| formula | system | method | remark | result |
|---|---|---|---|---|
| Br-terminated Si(001)-(2×1) except at the reaction site | reaction BH3(g) → BH2* + H* (dissociative adsorption) at the two atoms of one dimer (bare Si and bare Si), surface cell area 2.36 nm² | r²SCAN+rVV10 | the saddle covers only a later part of the step | d(B–Si) at the TS (bond formed) 1.98 angstrom; d(H–Si) at the TS (bond formed) 1.53 angstrom; transition-state interatomic distance of the B–H bond broken in the reaction 1.85 angstrom; lower bound on the TS imaginary frequency 298 1/cm |
| Σ31 (7-32)[11-2] symmetric tilt grain boundary in CsCl-type IrAl | - | PBEsol + Landauer transport | the same calculation in r2SCAN missed its lab check on pure metals' clean boundaries | specific resistance 6.98 fΩ m²; average probability of electron reflection 69.7 %; areal Landauer conductance 0.09979 ×10¹⁵ S/m² |
| reaction Rh(EtCp)(cod)* → Rh(cyclo[C(CHCH3)CHCHCHCH])(cod)* + H* on Rh(111) | cod: 1,5-cyclooctadiene | r²SCAN+rVV10//rev-vdW-DF2 | this method puts whole depositions too far uphill; the slab's lower magnetic state isn't used | reaction energy at infinite separation of the adsorbed species -2.10 eV |
| clean Cu(111) surface after uptake of 6.1 Cl atoms/nm² | removal of one surface atom as CuCl(g), surface unit cell of 0.66 nm² | rev-vdW-DF2//r²SCAN+rVV10 | not checked against measurements; an upper bound | removal energy at the easiest site found, with any ligands taken from the surface 3.80 eV |